TiMoS2Se2 [P-6m2], Sc substituting for Ti, 1 in 4 by PET-OMat-S (machine-learned potential) (remark: doubtful: it includes the strain energy of another functional's geometry) => substitution energy E_sub -0.11 eV